Computed values

1. hydroxylated monoclinic HfO2(-111), with 2.3 terminal OH and 2.3 bridging OH per nm², surface Hf atom (bonded to 7 O; 1.8 Å below the adsorbate-free surface's top heavy atom) beside reacted BuPO3H2 (split into C4H10O3P (on Hf) and H (on O)), coverage 0.76 per nm²: r2SCAN ΔSCF on r2SCAN+rVV10 geometries (remark: its lab check passed, but had no case like this; other products may be lower; less sure for a transition metal in a compound) core-level Hf 4f7/2 binding-energy shift (relative to the substrate's own line) 0.14 eV, initial-state part of the Hf 4f7/2 shift (relative to the substrate's own line) 0.04 eV, final-state (screening) part of the Hf 4f7/2 shift (relative to the substrate's own line) 0.10 eV